Computed values

At the r2SCAN+rVV10 level, the reaction Si-O + HF → Si-F + H-O of one molecule with one Si-O bond in hydrogen-free silicon oxycarbide glass with 9 atomic percent carbon (simulated as Si42C10O64) (reaction product at one 1.67 Å bond chosen for a low-energy saddle point, where the attacked Si had 4 O neighbours and the leaving O had 2 Si, its other bond lying at 133° to this one) (remark: the glass is a bond-switching model) shows a partial charge of the attacked silicon from Bader analysis of 3.28 e, a Bader charge on the leaving O atom of -1.45 e, a Bader charge on the F atom of the molecule of -0.84 e and a Bader charge q(H) of the transferred atom of 0.66 e.